formula & symmetry & functional & magnetic moment per atom [μB per atom] & experiment \\
\hline
Li3AuO2 & Ibam & HSE06+D3 & 0.00 & - \\
L10 iron palladium & - & r²SCAN & 1.75 & FePd (disordered fcc, Fm-3m): saturation moment per atom = 1.5 μB (298 K, atomically disordered) \\
Ba2Ca2Sb2O & I4/mmm & r2SCAN+rVV10 & 0.00 & - \\
C2SbH6Cl & P21/m & r2SCAN+rVV10 & 0.00 & - \\
LiInS2 & Cm & r²SCAN & 0.00 & - \\
Sr4P2Te & R-3m & HSE06 & 0.00 & - \\
GeS2 & Pna21 & r²SCAN & 0.00 & - \\
AuClF & P-1 & r2SCAN+rVV10 & 0.00 & - \\
CdAs2Te4 & R-3m & r²SCAN & 0.00 & - \\
gadolinium oxytelluride & P-3m1 & r²SCAN & 0.00 & - \\
Y2WO6 & P2/c & r²SCAN & 0.00 & - \\
Ca2FeO4 & Pnma & r2SCAN+U & 0.57 & - \\